{"formula": "RaPt5", "sg": "No. 191", "xc": "DFT-r2SCAN", "average vacancy-set energy [eV]": 1.10}
{"formula": "ordered Hf0.5Ti0.5O2", "sg": "No. 18", "xc": "the study of doping limits (r2SCAN, against HSE06's band edges)", "upper limit of the Fermi level under n-type doping, measured down from the CBM [eV]": -0.28, "p-type Fermi level limit above E_v [eV]": 1.83}